Calculated properties

Compound & Case & Method & Remark & Result \\
\hline
model SiOCH: methylated a-SiO$_{2}$, 2.8 Si-CH$_{3}$ nm⁻², 1.4 OH nm⁻² & reaction OH* + CF3C2H4SH → C3H4F3S* + H2O, 1.45 nm² of surface per supercell & r²SCAN+rVV10 & one patch of a glass that a learned potential made; the slab may have a lower form & Bader charge on the reacting Si atom in the transition state 3.28 e; Bader charge on the reacting O atom in the transition state -1.34 e; Bader charge on the reacting S atom in the transition state -0.57 e; Bader charge on the reacting H atom in the transition state 0.54 e \\
amorphous Si3N4 with 4.3 NH2 and 4.3 NH per nm² & reaction [C2H3O2]* + Mo(NtBu)2(NMe2)2 → NMe2* + [C2H3O2]Mo(NtBu)2(NMe2) (Mo(NtBu)2(NMe2)2 = bis(tert-butylimido)bis(dimethylamido)molybdenum) at a full inhibitor layer of acetic acid (bound by AcOH + NH2* → C2H3O2* + NH3; 4.3 per nm²), 1.16 nm² cell & r²SCAN+rVV10 & an unconfirmed saddle; one patch of a glass that a learned potential made; other bonds change too; the slab has a lower form & Bader charge on the reacting Si atom in the transition state 3.16 e; Bader charge on the reacting O atom in the transition state -1.28 e; Bader charge on the reacting Mo atom in the transition state 2.31 e; Bader charge on the reacting N atom in the transition state -1.42 e \\